{"formula": "Si vacancy with N in place of C beside it near the interface of SiO2 on the polar faces of 4H-SiC", "case": "3.2 Å into the 4H-SiC from interface 1, the Si face, (0001), of 4H-SiC against SiO2", "xc": "TASK", "remark": "one site in one model; a metastable level in HSE06; the defect moves or rebonds away from this site; includes a wider rearrangement of the stack; its rebonding leaves an atom further out short of a bond; the same calculation in HSE06 missed its lab check", "transition level above valence band of 4H-SiC (+3/+2) [eV]": 0.27, "transition level above valence band of 4H-SiC (+2/+1) [eV]": 0.33}